Calculated properties

At the SCAN level, hafnium manganese lead silicide (HfMnPb2Si2) (No. 12) shows a DOS near EF (about ±0.2 eV) of 0.500 states/eV per atom, an electron spin polarization in an energy window around EF of -24.22 % and a maximum spin magnetic moment on a single atom of 4.003 μ_B.

According to DFT (LDA), CoNiSi2 (Pmn21) (+3.38% shear strain between [001] and [010]) has a mean nearest-neighbor separation of 2.234 Å, a shortest Co nearest-neighbour distance of 2.221 Å and a longest Co–neighbour distance in the first coordination sphere of 2.701 Å.

At the r²SCAN+D3(BJ) level, Se5S (P1) (+1% uniaxial strain along [001]) shows a calculated direct gap Eg,dir of 1.508 eV.

According to PET-MAD-S 1.6 (machine-learned potential), La2Au2GeIn (No. 156) has an incompressibility of 73 GPa.

At the DFT (LDA) level, Sn2SSe3 (No. 156) ((0001) in-plane biaxial strain of -1%) shows a calculated E_gap of 0.2 eV.

According to non-SCC DFTB (tight binding), SiO2 (P6222) (+3% uniaxial strain along [1-100]) has a strain-induced change in total energy of 4.572 meV/atom and a uniaxial stress (+ tensile, − compressive) of 3.862 GPa.

According to DFT-PBE, a two-dimensional structure of In2SeS (remark: doubtful) has a CBM depth below vacuum of 4.6 eV.

At the PET-OMAD-S (machine-learned potential) level, trigonal LiNbO3 (ε_[11-20] = -1.5%, uniaxial) shows a lowest optical-branch frequency at the BZ center (negative for an imaginary mode) of 153.3 1/cm.

At the DFT-HSE06 level, a two-dimensional structure of GeSc2Te4 shows a calculated E_gap of 1.3 eV.

According to EAM (force field), the Au-Ag compound AuAg2 (No. 164) has a cell volume per atom of 17 A^3/atom.

At the DFT-r2SCAN level, lanthanum yttrium scandium oxide (LaYSc2O6) (No. 164) ((0001) in-plane biaxial strain of -1.5%) shows a unit-cell edge length a of 3.610 Å, a c-axis length of 12.51 Å, a mass per unit volume of 4.867 g cm⁻³, a mean nearest-neighbor separation of 2.118 Å, a shortest Y nearest-neighbour distance of 2.305 Å and a longest Y–neighbour distance in the first coordination sphere of 2.305 Å.

According to DFT-PBEsol, Cr2VAs2I2 (C2/m) (+1% biaxial strain in the (001) plane) has a magnetic moment per atom of 1.3 μB/atom.

According to PET-OMat-S (machine-learned potential), Ag6TeSe5 (No. 156) (+1.5% uniaxial deformation along [0001], cell otherwise fixed) has a strain-induced change in total energy of 1.304 meV/atom and a uniaxial stress (+ tensile, − compressive) of 1.011 GPa.

At the MACE-MPA-0 (machine-learned potential) level, Pd6GeSi2 (No. 174) shows a c44 of 77.09 GPa, a polycrystalline Poisson's ratio ν (Hill average) of 0.362, an aggregate compressional wave velocity VP of 4.863 km/s, a vt (polycrystal) of 2.263 km/s and a Debye temperature from elastic constants of 309.1 K.

According to DFT-PBEsol, TaCrCN (No. 156) (at the lattice parameters of TaMoCN) has a mean nearest-neighbor separation of 2.151 Å and an average Cr-site bond length (6 nearest neighbors) of 2.150 Å.

At the GW (G0W0@PBE) level, Al4P2AsSb (P-42m) (-2.4% uniaxial strain along [110]) shows a calculated direct gap Eg,dir of 0.926 eV.